Computed values

formula  system  method  remark  ΔE$_B$(Zr 3d5/2) relative to the substrate line [eV]
hydroxylated monoclinic ZrO2(-111), with 4.5 bridging OH per nm²  surface Zr atom (bonded to 6 O; 1.4 Å below the adsorbate-free surface's top heavy atom) beside reacted SiMe3Cl (split into C3H9Si (on O) and Cl (on Zr)), coverage 0.75 per nm²  HSE06 ΔSCF on r²SCAN+rVV10 geometries  its lab check passed, but had no case like this; other products may be lower; less sure for a transition metal in a compound  0.40